Computed values

- rubidium aluminate (RbAlO₂) in Pna2₁: r2SCAN (remark: doubtful: it includes the strain energy of another functional's geometry) E_form -2.83 eV per atom